Simulation summary

| compound | space group | measured | functional | result |
|---|---|---|---|---|
| SrLaTcN4 | P2_1/m | - | r2SCAN | calculated least direct gap 2.22 eV |
| CaNiRuAs2 | I-4m2 | - | r2SCAN | reflectance (450 nm) 41 %; reflectance (550 nm) 48 %; reflectance (633 nm) 51 %; reflectance (650 nm) 51 % |
| Hf3Pd2Zn | P4mm | - | r2SCAN | electrons outside the atoms per formula unit 0.19 |
| InGeBr3 | Cmcm | - | r²SCAN+rVV10 shifted to the HSE06 gap | refractive index at 589 nm (along a) 2.84; refractive index at 589 nm (along b) 2.73; refractive index at 589 nm (along c) 2.99 |
| BaHAsO4·H2O | Pbca | BaHAsO4(H2O) (phase not stated): refractive index 1.635 (single value) | r²SCAN shifted to the HSE06 gap | refractive index at 589 nm (along a) 1.65; refractive index at 589 nm (along b) 1.66; refractive index at 589 nm (along c) 1.66 |
| Gd5Sn3 | P6_3/mcm | - | r2SCAN | plasma frequency 1.64 eV; rms Fermi velocity 3.43 ×10⁵ m/s; resistivity times mean free path 65.9 ×10⁻¹⁶ Ω m²; lowest plasma frequency 1.00 eV; highest plasma frequency 2.47 eV; resistivity times mean free path along best axis 30.7 ×10⁻¹⁶ Ω m² |
| fcc RuH | - | - | r2SCAN | permittivity at 633 nm (ε1) -18; permittivity at 633 nm (ε2) 29 |
| CoCu | P3m1 | - | r2SCAN | magnetic moment 0.91 μB/atom |